Simulation summary

## non-crystalline HfO2 on top of a single WSe2 monolayer, W atom (bonded to 5 Se at 2.47 to 2.52 Å; 2.9 Å from the defect's centre; 3.0 Å into the monolayer WSe2 from the other interface) at a Se vacancy with added 2 F (charge -1; spin moment 1 μB; 1.3 Å into the monolayer WSe2 from the interface) in a stack
PBEsol ΔSCF on HSE06+D3(BJ) geometries results
remark: atoms' shifts narrowly missed their lab check; one small model of the interface; the mean of any spin-split line
core-level W 4f binding-energy shift (relative to the same atom without the defect): -0.45 eV

## monoclinic HfO2(010) between W(110) electrodes, W atom (bonded to 1 O at 2.31 Å and 8 W at 2.67 to 3.33 Å; 2.7 Å from the defect's centre; 0.3 Å outside the electrode's outer plane) at Si on Hf's site (2.8 Å into the monoclinic HfO2(010) from the electrode's outer plane) in a stack
LAK ΔSCF on r2SCAN geometries results
remark: atoms' shifts narrowly missed their lab check; one small model of the interface; includes a wider rearrangement of the stack; atoms move off their sites
core-level W 4f binding-energy shift (relative to the same atom without the defect): 0.30 eV